Formula & Case & Functional & Remark & IR intensity per cell from the dynamic dipole normal to the surface [km/mol] \\
\hline
otherwise H-passivated Si(001)-(2×1) surface & band of the Ge-Si stretch of SiH3 bonded to Ge (mixed with the motion of the slab's own bonds; one mode per cell) at the reacting site after the step Si2H6(g) → SiH3* + SiH3* (at the two atoms of one dimer (bare Si and bare Ge)), 2.4 nm² cell & r2SCAN+rVV10 & not checked against measurements; this method's intensities are noisy on Si and Ge, and weak ones by twofold or more; the product may have lower forms & 0.0 \\
amorphous SiO2 with 4.1 OH per nm² & band of the torsion of OH bonded to Si (one mode per cell) at the reacting site after the step O-H* + Si(nPr)(OMe)3 → O-Si(nPr)(OMe)2* + MeOH, 1.5 nm² cell & DFT-PBEsol & not checked against measurements; one small patch, and a learned potential made the glass; the product may have lower forms; less sure, as it couples to atoms that were held & 0.4 \\